Simulation summary

Compound & Space group & Functional & Density of states within about 0.2 eV of the Fermi energy [states/eV per atom] \\
\hline
Al5CuTi2 & Cmmm & rev-vdW-DF2 & 0.341 \\